Simulation summary

Calculations on an amorphous ternary oxide containing indium and zinc in a mole ratio of 1 to 1 (non-defective) with HSE06 ΔSCF on r2SCAN geometries (remark: such values missed their lab check; a learned potential made the glass) yield a change in the mean binding-energy difference O 1s less Zn 2p (relative to crystalline ZnO, highest of 4 quenched samples) of -0.41 eV and a scatter (1σ) of the change in the mean binding-energy difference O 1s less Zn 2p (over 4 quenched samples) of 0.06 eV.
With r2SCAN ΔSCF, we obtain for amorphous In-Zn oxide (In:Zn = 1:3) (defect-free) (remark: such values missed their lab check; a learned potential made the glass) a change in the mean binding-energy difference O 1s less Zn 2p (relative to crystalline ZnO, highest of 4 quenched samples) of -0.44 eV and a scatter (1σ) of the change in the mean binding-energy difference O 1s less Zn 2p (over 4 quenched samples) of 0.06 eV.